Computed values

According to HSE06, a N–Ge defect pair (N(C)–Ge(C)) in diamond (C) (charge 0, spin 1/2, about Cs symmetry, nucleus: N with 2 C at 1.43 Å and 1 Ge at 1.73 Å, part of the defect, 2.02 Å from the atom with the most spin) has an isotropic ¹⁴N hfcc of 110 MHz, a dipolar hyperfine coupling T of ¹⁴N (A∥ = A_iso + 2T) of 10.2 MHz, a ¹⁴N NQCC of -4.15 MHz, an asymmetry parameter of the electric-field-gradient (EFG) tensor of 0.77, an atomic spin population (Voronoi partitioning) of 0.187 electrons and a s-orbital spin population in the atom's PAW sphere of 0.035 electrons. According to r2SCAN, Al3Sc [Pm-3m] (L12 structure, under a constant hydrostatic pressure of 4 GPa, in tension along [100], other stresses relaxed, stress and strain counted from the hydrostatic state) has a σ_true (tension, ε = 1%) of 2.11 GPa, a σ_true (tension, ε = 2.5%) of 5.11 GPa, a σ_true (tension, ε = 5%) of 9.61 GPa, a σ_true (tension, ε = 7.5%) of 13.3 GPa, a σ_true (tension, ε = 10%) of 16.1 GPa and a σ_true (tension, ε = 12.5%) of 17.7 GPa. According to r2SCAN, an O atom (bonded to 2 Ga and 1 Zn; 2.74 Å from the defect) at interstitial H (charge +1; as a hydroxyl; nearest metals Ga at 2.4 Å, Zn at 2.4 Å, Ga at 3.0 Å, Zn at 3.1 Å and Zn at 3.5 Å) in amorphous Ga-Zn oxide (Ga:Zn = 1:1) (remark: such values missed their lab check; a learned potential made the glass) has a ¹⁷O C_Q of 3.47 MHz and an EFG tensor asymmetry of 0.14. According to LC-ωPBE-D3(BJ)/SMD//B3LYP-D4, aqueous Si-O scission with F⁻ as the etching species (Si(OH)F₂-OSiH₃ cluster for SiO₂) (4 additional explicit H₂O, etchant at 1 mol L⁻¹, associative reaction path) (remark: this method missed its lab check) has a relative Gibbs energy of intermediate 4 (adduct, 25 °C, separated reactants taken as zero) of 31.6 kJ mol⁻¹, a free-energy difference at 25 °C (fifth transition state, with Si–O cleavage, minus separated reactants) of 34.8 kJ mol⁻¹ and a G(product complex) − G(separated reactants) at 25 °C of -3.1 kJ mol⁻¹. According to HSE06 on r2SCAN geometries, an O atom (bonded to 4 Zn; to 5 Zn without the defect; 2.81 Å from the defect) at an O vacancy (charge 0; the missing O was bonded to 1 Ga and 3 Zn; nearest metals Zn at 1.6 Å, Zn at 1.7 Å, Ga at 1.8 Å, Zn at 2.3 Å and Zn at 3.5 Å) in amorphous Ga-Zn oxide (Ga:Zn = 1:2) (remark: such values missed their lab check; a learned potential made the glass) has a ¹⁷O C_Q of 3.45 MHz. At the harmonic transition-state theory on r2SCAN+rVV10//rev-vdW-DF2 level, the reaction SiH2I2* → SiHI2* + H* on Si-terminated CoSi2(111) precovered with 1.8 PF3 per nm² (1.12 nm² cell) (remark: the same calculation in rev-vdW-DF2 missed its lab check on clean surfaces' barriers; any barrier to entering the layer is left out) shows a log10 of the reactive sticking coefficient at 300 °C, neglecting site blocking by the layer of -2.3. According to r2SCAN, AlAs [F-43m] (strained along the (100) plane normal, no lateral cell relaxation) has a σ_true (tension, ε = 1.2%) of 1.39 GPa, a σ_true (tension, ε = 3%) of 3.42 GPa, a σ_true (tension, ε = 6%) of 6.65 GPa, a σ_true (tension, ε = 9%) of 9.68 GPa, a σ_true (tension, ε = 12%) of 12.5 GPa and a σ_true (tension, ε = 15%) of 15.0 GPa. According to r2SCAN, an O atom (bonded to 1 In and 3 Zn at 1.96 to 2.25 Å) in amorphous In-Zn-O with In:Zn = 1:5 (pristine, quenched model 4) (remark: such values missed their lab check; a learned potential made the glass) has a ¹⁷O C_Q of -1.81 MHz and an EFG tensor asymmetry of 0.12.